[r2SCAN molecular dynamics] rearranged amorphous Si3N4 with NH2 and NH groups, one impact of a neutral 50 eV Ar atom, incident at 90° to the surface plane, undeflected path 1.12 Å from N and 0.41 Å from Si, respectively 4.2 and 5.2 Å beneath the highest host atom, depth positive below that atom, target temperature 0 K (remark: one trajectory, not a mean; a learned potential made the glass): E_kin,proj(t = 26.2 fs) = 42.10 eV, E_kin,proj(t = 31 fs) = 31.03 eV, E_kin,proj(t = 36.7 fs) = 15.92 eV, E_kin,proj(t = 59.3 fs) = 5.31 eV, E_kin,proj(t = 186.7 fs) = 0.47 eV, E_kin,proj(t = 312.6 fs) = 2.53 eV
[r2SCAN-D4//ωB97X-D3(BJ)] gaseous CN, name: cyano radical: adiabatic ionization energy (AIE) = 13.90 eV
[PBE0-D3(BJ)] gas-phase reaction SiHMe(OEt)2 + HF → SiHF(OEt)2 + CH4: reaction enthalpy at 298 K = -144.1 kJ mol⁻¹, entropy of reaction at 298 K and 1 bar = 1 J/(mol K)
[DFT (PBEsol)] N at the coincidence interface of Rh(111) with N-terminated wurtzite AlN(000-1), A = 0.75 nm² per solute, coincidence lattice of 4:3 surface meshes, azimuthal rotation 30°, AlN strained by -0.1% and -0.1% (remark: the same calculation in r2SCAN missed its lab check; an idealized interface, with no sites tried inside the AlN; includes a transfer of charge that parted faces wouldn't have): Rice-Wang ΔW_sep per solute, solute retained on the cleaved AlN surface (< 0 embrittling) = -1.98 eV
[r2SCAN + transition-state theory with r2SCAN vibrations] ZrSi2 (Cmcm), stoichiometric composition (remark: this method missed its lab check on diffusion in compounds; a lower path may exist): activation energy for net-transport (non-tracer) diffusion of whole formula units along the a axis at 300 °C = 4.74 eV, common logarithm of the a-axis net-transport diffusivity (not the tracer value) of whole formula units in cm²/s at 100 °C = -63.0, common logarithm of the a-axis net-transport diffusivity (not the tracer value) of whole formula units in cm²/s at 300 °C = -40.7, common logarithm of the a-axis net-transport diffusivity (not the tracer value) of whole formula units in cm²/s at 400 °C = -34.5, pre-exponential D0 of the net-transport diffusivity of entire formula units in the a direction (not a tracer diffusivity) = 8 cm²/s, ΔV* for diffusion of whole formula units ∥ a (net transport, not tracer) = 1.51 atomic volumes
[PBEsol on HSE06 geometries] amorphous HfO2 on amorphous In2O3, model's 4 In atoms bonded to four O in the amorphous In2O3 in a stack (remark: atoms' shifts narrowly missed their lab check; one small model of the interface): mean initial-state In 3d core-level shift (CLS), referenced to the average BE inside the a-In2O3 = 0.24 eV, lowest initial-state In 3d BE shift with respect to the average line position inside the a-In2O3 = 0.21 eV, maximum initial-state In 3d core-level shift relative to the mean line inside the amorphous In2O3 = 0.28 eV
[r2SCAN-D4//ωB97X-D3(BJ)] F atom elimination from SiF2(NH2) upon gas-phase electron capture to leave the SiF(NH2)⁻ anion (remark: not checked against measurements): thermochemical reaction threshold ΔE(0 K) = 4.93 eV
[harmonic transition-state theory on optB88-vdW//rev-vdW-DF2] the reaction CH3NC(CH3)N* → CH3C(N)NCH2* + H* on Cu(111) (remark: the same calculation in rev-vdW-DF2 missed its lab check on barriers): log₁₀ of the forward rate constant kf (s⁻¹) at 200 °C = 0.3, log₁₀ of the forward rate constant kf (s⁻¹) at 300 °C = 2.4, log₁₀ of the forward rate constant kf (s⁻¹) at 400 °C = 3.9, log10 of the reverse reaction rate per site in s⁻¹ at unit coverages and 300 °C = 8.7
[one-shot HSE06 on r2SCAN+rVV10 orbitals and geometries] free-standing (110) slab of tetragonal (P42/nmc) ZrO2 with 6 cation layers, indexing cell 3.6 Å × 3.6 Å × 5.2 Å, HCl uptake of 2 per 26 Å² per side (remark: this method missed its lab check; it may have no barrier to the lower form; sensitive to the arrangement of H; only metastable; the k-mesh can miss a band edge): bulk-referenced ionization potential (average of the two surfaces) = 9.69 eV
[DFT (r2SCAN)] near-interfacial V_O center in the Al2O3 (amorphous)/β-Ga2O3(-201) stack, a-Al2O3 side, 2.6 Å from interface 2, site with 3 Al nearest neighbors (remark: one site in one model; includes a wider rearrangement of the stack; not converged with the cell's size; a lower structure may be missing; the same calculation in HSE06 missed its lab check): (+2/0) CTL referenced to the VBM of β-Ga2O3 = 2.97 eV
[DFT (r2SCAN)] N/Rh(100) (fcc) with one N adatom per cell, A = 116 Å² per surface cell (remark: not checked against measurements): share of surface-reflected electrons that conserve k∥ = 0.69, electron interband reflection coefficient = 0.34
[transition-state theory on optB88-vdW//r2SCAN+rVV10] bare W(110), reaction Hf(NMe2)4 → C8H23HfN4* + H* (by C-H scission; Hf(NMe2)4 = tetrakis(dimethylamido)hafnium) at a full inhibitor layer of trichloro(propyl)silane (bound by Si(nPr)Cl3 → SiC3H7* + 3 Cl*; 1.3 per nm²), less one molecule per cell,, 1.48 nm² cell, gas at 10 Pa (remark: not checked against measurements; the inhibitors move aside, over an unknown barrier; with estimated vibrations): kB T² d ln k/dT for the reaction from the adsorbed state at 250 °C = 0.41 eV, lg(k/s⁻¹) for the reaction starting from the adsorbed state, 250 °C = 9.1, log10 of the backward rate constant (s⁻¹) at 250 °C = 5.1, log10 of the reactive uptake coefficient at 250 °C = 0.0
[ωB97X-D3(BJ)] gaseous ScCl3(NH3)⁺, doublet, cation of: amminetrichloroscandium: highest chlorine atomic spin population (Hirshfeld) = 0.50, Hirshfeld spin population of the ammine ligand = 0.00
[r2SCAN+rVV10] one Cu atom on free-standing monolayer 1T-HfS2 with two S vacancies, one in each face and as close as they can be (remark: not checked against measurements): permeation barrier across the sheet, referenced to the landing site = 1.01 eV
[DFT (PBEsol)] ZrO2:Si (Pca2₁, Si on 6.25% of cation sites), (001) film, -1% biaxial strain, Zr30Si2O64 SQS cell, single domain, axis 1 = long axis, axis 3 ∥ P (fluorite reference) (remark: not checked against measurements): d33,f (clamped film, out-of-plane) = -3.62 pm/V
[PBEsol + Landauer transport] the asymmetric 51.7° grain boundary (6 -8 5)/(2 0 -1) (Σ25) in L12 Al3Sc (remark: the same calculation in r2SCAN missed its lab check on pure metals' clean boundaries): ASR (area-specific resistance) = 2.04 fΩ m², mean electron reflectance with the (6 -8 5) grain as the incident side = 52.6 %, mean electron reflectance with the (2 0 -1) grain as the incident side = 54.5 %, conductance per area from the Landauer formula = 0.2631 ×10¹⁵ S/m²
[r2SCAN+rVV10] Mo(CO)6 adsorbed on TiN(111), with a full layer of O in the places of the next N, and H on one O in three, coverage 1.08 per nm², intact (remark: not checked against measurements; an idealized termination): E_slab+ads − E_slab − E_ads,free = -0.52 eV
[r2SCAN + one-dimensional multiphonon theory with HSE06 coupling] GaN, Ag atom occupying a Ga lattice site, net spin moment: 2 μB for charge 0, 1 μB for charge -1 (remark: from an extrapolated curve; other routes probably dominate; such values missed their lab check badly, and real capture can be far faster): direct multiphonon electron capture cross-section at 300 K, charge state 0 = 1e-22 cm², hole trapping cross-section at 300 K, direct multiphonon mechanism, trap charge -1 before capture = 1.6e-15 cm²
[a collision-limit estimate on ωB97M-V//PBE0-D3(BJ) with Lindemann falloff] the gas-phase reaction BHBr2 → BBr2 + H (remark: not checked against measurements): decadic logarithm of the maximum rate coefficient in s⁻¹ at 300 °C in 100 Pa of N2 = -27.1
[DFT (r2SCAN)] alpha-Al2O3, Rh atom occupying an Al lattice site, net spin moment: 0 μB for charge 0, 1 μB for charge -1 (remark: from an extrapolated curve; such barriers missed their lab check, and real ones can be far lower): classical activation energy for electron capture at charge 0, from the CC diagram = 0.19 eV
[DFT (r2SCAN)] diamond cubic Si (Fd-3m), Pt on Si's site next to Sn on Si's site, net spin 0 μB at charge 0 and 1 μB at charge -1 (remark: the spin is unsure; this method missed its lab check): (0/-) thermodynamic transition level above the valence band edge = 0.77 eV, (0/-) thermodynamic transition level below the conduction band edge = 0.01 eV
[HSE06 (partly with r2SCAN force constants) + T-matrix and Boltzmann transport] cassiterite (SnO2), Ge atom occupying a Sn lattice site, neutral defects, 1 × 10²⁰ cm⁻³, directionally averaged (remark: the same calculation in r2SCAN missed its lab check): reduction in lattice thermal conductivity at 300 K = 9.0 %, excess thermal resistivity at 300 K = 2.1 m K/kW
[LAK on r2SCAN geometries] amorphous In-Ga-Zn oxide (In:Ga:Zn = 5:1:3), O atom (bonded to 1 In and 3 Zn; 2.95 Å from the defect) at interstitial H (charge -1; as H on metal; nearest metals Zn at 1.6 Å, Zn at 1.7 Å, Zn at 2.9 Å, In at 2.9 Å and Ga at 3.0 Å) (remark: such values missed their lab check; a learned potential made the glass; usually not the lowest form at this charge; the sign means little, as η is near 1): nuclear quadrupole coupling constant C_Q of ¹⁷O = -1.76 MHz
[HISS] nitrogen substituting for oxygen in amorphous InGaZnO4 with a low density of 5.24 g/cm³, O site originally coordinated by two Zn (1.86, 1.89 Å) and one In (2.05 Å), Fermi level at the CBM, referenced to ½N2 and ½O2 (remark: a learned potential made the glass; not checked against measurements, and a related check on crystals missed; one site in one model): charged-state formation energy (q = +1) = 6.36 eV, charged-state formation energy (q = -1) = 3.75 eV